First-principles data

| Formula | Symmetry | Functional | Result |
|---|---|---|---|
| Ir2B3 | C2/m | r²SCAN | volume 10.1 Å³ per atom |
| CuPb$_2$PuS$_5$ | Cmc2$_1$ | r²SCAN | sizes of spin moments (with spin-orbit coupling, Cu) 0.23 μB; sizes of spin moments (with spin-orbit coupling, Pu) 3.69 μB |
| PbPdYb | P$\bar{6}$2m | r²SCAN | states at the Fermi level 1.00 per eV per atom |
| Au$_2$CuGa | Amm2 | r²SCAN | absorption of a small sphere in water (400 to 700 nm) 17 μm²/μm³; absorption of a small sphere in water (700 to 1350 nm) 3.3 μm²/μm³ |